AuHf4SiC2 in #187 | DFT-r2SCAN | intrinsic resistivity at 300 K: 43.6 μΩ-cm
GaIn2F5 in #107, under uniaxial strain of -1% in the [110] direction | G0W0+BSE | BSE refractive index at 589 nm: 1.903
Hg3Cd2ZnTe6 in #156 | PET-MAD-S 1.6+D3(BJ) (machine-learned potential) | volume per atom: 33.6 Å³/atom
CsRbK2Br4 in P2/m | DFT-PBEsol | CBM effective mass: 0.37 m₀
CuZr2Hf in #123 | PET-OMat-S (machine-learned potential) | GH: 49.93 GPa | VRH-averaged elastic modulus E: 129.2 GPa | elastic modulus C11: 170.8 GPa | elastic modulus C12: 64.90 GPa | elastic modulus C13: 81.81 GPa | elastic modulus C33: 142.9 GPa
LiVCoAl in F-43m | PET-OMat-S (machine-learned potential) (remark: without LO-TO splitting) | maximum zone-center phonon frequency (no LO-TO splitting): 511 cm-1
AlGaSrTe2S2 in #30 | DFT-HSE06 (remark: doubtful: it includes the strain energy of another functional's geometry) | ΔE_mix vs. P4/nbm SrGaAlTe4 and P4/nbm SrGaAlS4: 47.72 meV per atom
Mg5Y in Cmmm | DFT-PBEsol | volume per atom: 24.0 Å³/atom
wolframite-type VInO4 in #13, -1.5% (100) biaxial strain | HSE12s | calculated energy band gap: 3.44 eV
Ag2Mg3Sr in #191 | PET-OMat-S (machine-learned potential) | volume per atom: 24.7 Å³/atom
chalcopyrite InLiTe2 | DFT-r2SCAN | E_f: -0.78 eV/atom
In2GaTe2Se in P-3m1 | HSEsol | bulk modulus: 57 GPa